First-principles data

r²SCAN run on RbCaPbF7 in Cmcm finished: calculated least direct gap = 3.81 eV, calculated band gap with spin-orbit coupling = 3.74 eV
HSE run on C₄H₁₄N₂O₁₀Te₂V₂ in P2₁/c finished: calculated least direct gap = 4.34 eV, calculated band gap with spin-orbit coupling = 4.29 eV
HSE run on IrAsSe in P2₁3 finished: calculated least direct gap = 2.53 eV, calculated band gap with spin-orbit coupling = 2.08 eV, calculated least direct gap with spin-orbit coupling = 2.48 eV
r2SCAN+rVV10 run on ZnBeTe2 in Cm finished: calculated least direct gap = 2.22 eV, calculated band gap with spin-orbit coupling = 1.85 eV
r2SCAN+U+rVV10 run on SrMnCl₆ in C2/c finished: calculated least direct gap = 1.10 eV
HSE run on BaHI in P4/nmm finished: calculated least direct gap = 3.58 eV, calculated band gap with spin-orbit coupling = 3.46 eV, calculated least direct gap with spin-orbit coupling = 3.46 eV
HSE run on C₁₁H₉N₅O in P2₁ finished: calculated least direct gap = 4.19 eV, calculated band gap with spin-orbit coupling = 3.96 eV
HSE run on MgSO₃ in R3̄ finished: calculated least direct gap = 6.46 eV, calculated band gap with spin-orbit coupling = 6.44 eV